First-principles data

Crystal & Symmetry & Theory & Bulk modulus K [GPa] \\
\hline
Ga1 In3 N7 Sc3 & No. 160 & PET-OMat-S (machine-learned potential) & 178 \\